{"formula": "Al3P2Sb", "sg": "P-4m2", "xc": "DFT (r2SCAN)", "remark": "without LO-TO splitting", "highest Γ-point phonon frequency [cm⁻¹]": 446}
{"formula": "ordered LaPtSb0.25P0.75", "sg": "Imm2", "xc": "DFT (PBEsol)", "remark": "without LO-TO splitting", "highest Γ-point phonon frequency [cm⁻¹]": 364}
{"formula": "GaClBr2", "sg": "P1", "case": "constrained to the InClBr2 lattice", "xc": "rVV10", "remark": "without LO-TO splitting", "highest Γ-point phonon frequency [cm⁻¹]": 243}
{"formula": "BaMgAg2Ga", "sg": "Imm2", "xc": "DFT (PBEsol)", "remark": "without LO-TO splitting", "highest Γ-point phonon frequency [cm⁻¹]": 217}
{"formula": "Ba2SeH2", "sg": "I4/mmm", "case": "+1% equibiaxial strain in (100), other strain components zero", "xc": "DFT (PBEsol)", "remark": "without LO-TO splitting", "highest Γ-point phonon frequency [cm⁻¹]": 839}
{"formula": "V4CP2N", "sg": "P-3m1", "xc": "DFT (PBEsol)", "remark": "without LO-TO splitting", "highest Γ-point phonon frequency [cm⁻¹]": 670}
{"formula": "BaZnGa", "sg": "P-6m2", "xc": "DFT (PBEsol)", "remark": "without LO-TO splitting", "highest Γ-point phonon frequency [cm⁻¹]": 185}
{"formula": "Hg4Al", "sg": "Immm", "xc": "DFT (PBEsol)", "remark": "without LO-TO splitting", "highest Γ-point phonon frequency [cm⁻¹]": 127}